First-principles data

DD-RSH-CAM predicts that LiSiBO<sub>4</sub> (I-4, no. 82) has a calculated excess of the least direct gap over the band gap by DD-RSH-CAM of 0.54 eV. DD-RSH-CAM with spin-orbit coupling predicts that InSeS (P2<sub>1</sub>/c, no. 14) has a calculated excess of the least direct gap over the band gap by DD-RSH-CAM of 0.22 eV. DD-RSH-CAM with spin-orbit coupling predicts that Zn<sub>2</sub>CaTe<sub>3</sub> (Cc, no. 9) has a calculated excess of the least direct gap over the band gap by DD-RSH-CAM of 0.00 eV. DD-RSH-CAM with spin-orbit coupling gives InGa3N4 (Cm) a calculated excess of the least direct gap over the band gap by DD-RSH-CAM of 0.00 eV. DD-RSH-CAM with spin-orbit coupling predicts that Al<sub>3</sub>GaCdSb<sub>4</sub>Se (R3m, no. 160) has a calculated excess of the least direct gap over the band gap by DD-RSH-CAM of 0.01 eV. DD-RSH-CAM with spin-orbit coupling gives SnMgCu<sub>2</sub>Te<sub>4</sub> (I-42m, no. 121) a calculated excess of the least direct gap over the band gap by DD-RSH-CAM of 0.00 eV. DD-RSH-CAM with spin-orbit coupling predicts that Ba<sub>3</sub>SiO<sub>5</sub> (I4/mcm, no. 140) has a calculated excess of the least direct gap over the band gap by DD-RSH-CAM of 0.03 eV. DD-RSH-CAM with spin-orbit coupling gives Cd2B2O5 (P-1) a calculated excess of the least direct gap over the band gap by DD-RSH-CAM of 0.03 eV. DD-RSH-CAM with spin-orbit coupling predicts that Ga<sub>2</sub>AgAsSe<sub>2</sub> (I-4m2, no. 119) has a calculated excess of the least direct gap over the band gap by DD-RSH-CAM of 0.00 eV. DD-RSH-CAM with spin-orbit coupling gives wurtzite ZnSe a calculated excess of the least direct gap over the band gap by DD-RSH-CAM of 0.00 eV. DD-RSH-CAM with spin-orbit coupling predicts that Ga2Si2O7 (C2/m) has a calculated excess of the least direct gap over the band gap by DD-RSH-CAM of 0.04 eV. DD-RSH-CAM with spin-orbit coupling gives In<sub>4</sub>La<sub>2</sub>Ba<sub>6</sub>O<sub>15</sub> (Cc, no. 9) a calculated excess of the least direct gap over the band gap by DD-RSH-CAM of 0.01 eV. DD-RSH-CAM with spin-orbit coupling predicts that Zn<sub>2</sub>CdMgTe<sub>4</sub> (I-4, no. 82) has a calculated excess of the least direct gap over the band gap by DD-RSH-CAM of 0.00 eV. DD-RSH-CAM with spin-orbit coupling predicts that NaSrHfSbO6 (F-43m) has a calculated excess of the least direct gap over the band gap by DD-RSH-CAM of 0.00 eV. DD-RSH-CAM with spin-orbit coupling predicts that BiLa<sub>3</sub>Se<sub>6</sub> (Pnnm, no. 58) has a calculated excess of the least direct gap over the band gap by DD-RSH-CAM of 0.00 eV. DD-RSH-CAM with spin-orbit coupling gives AgMg2AlS4 (Pmn21) a calculated excess of the least direct gap over the band gap by DD-RSH-CAM of 0.05 eV. DD-RSH-CAM with spin-orbit coupling gives CdZn2S3 (Cmc21) a calculated excess of the least direct gap over the band gap by DD-RSH-CAM of 0.00 eV. DD-RSH-CAM with spin-orbit coupling predicts that α-Ga<sub>2</sub>O<sub>3</sub> (R-3c, no. 167) has a calculated excess of the least direct gap over the band gap by DD-RSH-CAM of 0.21 eV. DD-RSH-CAM with spin-orbit coupling predicts that AlCdSbS (R3m, no. 160) has a calculated excess of the least direct gap over the band gap by DD-RSH-CAM of 0.00 eV. DD-RSH-CAM with spin-orbit coupling gives triclinic CaGe<sub>2</sub>O<sub>5</sub> a calculated excess of the least direct gap over the band gap by DD-RSH-CAM of 0.04 eV. DD-RSH-CAM with spin-orbit coupling predicts that In<sub>3</sub>YN<sub>4</sub> (Cm, no. 8) has a calculated excess of the least direct gap over the band gap by DD-RSH-CAM of 0.04 eV. DD-RSH-CAM with spin-orbit coupling predicts that GaCu<sub>2</sub>BSe<sub>4</sub> (I-4, no. 82) has a calculated excess of the least direct gap over the band gap by DD-RSH-CAM of 0.00 eV. DD-RSH-CAM with spin-orbit coupling predicts that PbBr4 (P21/c) has a calculated excess of the least direct gap over the band gap by DD-RSH-CAM of 0.00 eV. DD-RSH-CAM with spin-orbit coupling gives CuPbAsO<sub>4</sub> (P-1, no. 2) a calculated excess of the least direct gap over the band gap by DD-RSH-CAM of 0.15 eV. DD-RSH-CAM with spin-orbit coupling predicts that SnHfO<sub>4</sub> (Cmmm, no. 65) has a calculated excess of the least direct gap over the band gap by DD-RSH-CAM of 0.00 eV. DD-RSH-CAM with spin-orbit coupling gives Bi3InS6 (P21/m) a calculated excess of the least direct gap over the band gap by DD-RSH-CAM of 0.00 eV. DD-RSH-CAM with spin-orbit coupling gives Al<sub>2</sub>SbP (I-42d, no. 122) a calculated excess of the least direct gap over the band gap by DD-RSH-CAM of 0.00 eV. DD-RSH-CAM with spin-orbit coupling predicts that CdLiBO<sub>3</sub> (P-1, no. 2) has a calculated excess of the least direct gap over the band gap by DD-RSH-CAM of 0.00 eV. DD-RSH-CAM with spin-orbit coupling predicts that Ag2ZnSiO4 (Pc) has a calculated excess of the least direct gap over the band gap by DD-RSH-CAM of 0.12 eV. DD-RSH-CAM with spin-orbit coupling predicts that CsY2CuS4 (Cmcm) has a calculated excess of the least direct gap over the band gap by DD-RSH-CAM of 0.06 eV. DD-RSH-CAM with spin-orbit coupling gives SnZnAg<sub>2</sub>S<sub>4</sub> (I-42m, no. 121) a calculated excess of the least direct gap over the band gap by DD-RSH-CAM of 0.00 eV. DD-RSH-CAM with spin-orbit coupling gives UCaSr<sub>2</sub>O<sub>6</sub> (P2<sub>1</sub>/c, no. 14) a calculated excess of the least direct gap over the band gap by DD-RSH-CAM of 0.03 eV.